First-principles data

Within r2SCAN meta-GGA, a neutral As vacancy (next to 4 Al) in orthorhombic Al3As3GaP (Pmm2, no. 25) (32-atom cell, chemical potentials of the pure elements) is found to have a ΔEf of 4.60 eV.
Si substituting for Ge in TiGeO4 (P21212) (1 in 8) was studied in GGA-PBEsol (remark: doubtful: the cell isn't fully relaxed), where its substitutional energy equals -2.74 eV.
Within GGA-PBEsol, Al substituting for Zn in CaZn (R-3m) (1 in 14) is found to have a substitutional energy of 0.04 eV.
tetragonal HfMg4Ni8Zr3 (I4/mmm, no. 139) was studied in GGA-PBEsol, where its atomic volume equals 14.7 Å3/atom.
A (11-20) slab of trigonal ordered Mg0.5Zn0.5S (P3m1, no. 156) (5.8 Å thin film) was studied in r2SCAN meta-GGA, where its ionization potential equals 6.44 eV.
Within HSE06 hybrid DFT, Ge on the P site (site 3 of 4) in monoclinic AlAs2In5P4 (Pm, no. 6) (1 of 16 replaced) is found to have a calculated largest spacing between adjacent energy levels near the Fermi level of 1.103 eV and a calculated gap between the highest occupied and lowest unoccupied levels of 0.000 eV.
orthorhombic AgAuSn2 (Pnnm, no. 58) was studied in GGA-PBEsol, where its atomic volume equals 22.5 Å3/atom.
Within GGA-PBEsol, a (100) slab of orthorhombic Al3AsBP3 (Pmm2, no. 25) (9.2 Å thin film) is found to have an EA of 5.07 eV.